First-principles data

| formula | space group | system | functional | result |
|---|---|---|---|---|
| K2MgH3F | Immm | at 6 GPa | DD-PBE0 | theoretical direct band gap 7.023 eV |
| Ga2In5P3As4 | R3m | - | hybrid DFT (HSE06) | theoretical direct band gap 0.456 eV; reciprocal of the direction-averaged inverse hole effective mass 0.130 mₑ |
| MgCd3Zn3S7 | R3m | on the lattice of MgCd3Zn3Se7 | hybrid DFT (HSE06) | theoretical direct band gap 2.178 eV |
| TlLiCl2 | Cmcm | +3% biaxial strain in the (010) plane | hybrid DFT (HSE06) | theoretical direct band gap 4.784 eV |